Calculated properties

Hf2TiWO8 in Pmmm (+2.4% uniaxial strain along [100], other dimensions held) was studied in MACE-MPA-0 (machine-learned potential), where its E(ε) − E(0) equals 8.205 meV/atom and its tension-positive uniaxial stress equals 8.827 GPa. Within r2SCAN+D3(BJ), AlGa3In4N8 in Pm, No. 6 (remark: doubtful: it includes the strain energy of another functional's geometry) is found to have a heat of formation of -0.4 eV per atom. Within r²SCAN, HfTe in P-6m2 (remark: without LO-TO splitting) is found to have a highest optical phonon frequency at Γ of 179 cm-1. Within HSE06@PBE, a free-standing 2D crystal of SnS2 (stannic sulfide) (+0.8% uniaxial strain along a shortest lattice vector) is found to have a conduction band minimum below the vacuum level of 5.1 eV. GeSn in Imm2, No. 44 (+2% biaxial strain in the (010) plane) was studied in r²SCAN, where its lattice parameter a equals 4.408 Å, its b-axis length equals 4.280 Å, its lattice parameter c equals 31.40 Å, its crystallographic density Dx equals 5.364 g/cm3, its average nearest-neighbour interatomic distance equals 2.643 Å and its shortest center-to-vertex distance in the Ge coordination polyhedron equals 2.552 Å. Within GGA-PBE, Mn3O8V in C2/m, No. 12 (remark: doubtful) is found to have a crystallographic density Dx of 4.963 g/cm3, an average nearest-neighbour interatomic distance of 1.891 Å, a lattice parameter a of 8.976 Å, a b-axis length of 5.702 Å, a lattice parameter c of 4.494 Å and an angle between the a and c axes of the conventional cell of 90.37 degrees. NbO6Pb2Zr in P4/mmm, No. 123 was studied in r²SCAN, where its DOS near EF (about ±0.2 eV) equals 0.447 states/eV per atom. Within MACE-MPA-0 (machine-learned potential), SnPtS4 in P2/m (remark: doubtful: it includes the strain energy of another functional's geometry) is found to have a heat of formation of -0.3 eV per atom. Within PBE0, C2SiTi in P63mc, No. 186 (on the lattice of HfSiC2) is found to have a calculated direct band gap of 2.755 eV. Within PET-MAD-S 1.6 (machine-learned potential), HfN4Zr3 in C2/m, No. 12 is found to have a VRH shear modulus G of 131.0 GPa, an isotropic Young's modulus in the Voigt–Reuss–Hill (VRH) scheme of 325.4 GPa, a ν (Hill average) of 0.242, a longitudinal wave velocity of the polycrystalline aggregate of 6.627 km s⁻¹, a polycrystalline shear wave velocity of 3.865 km s⁻¹ and a Debye temperature from elastic constants of 557.0 K. Within GGA-PBEsol, Al2NiRu in P4/mmm, No. 123 (-1.5% biaxial strain in the (001) plane) is found to have an atomic volume of 12 Å³/atom. ZnSnO3 (zinc tin trioxide) in C2/m, No. 12 was studied in GGA-PBE (remark: doubtful: it includes the strain energy of another functional's geometry), where its heat of formation equals -1.4 eV per atom.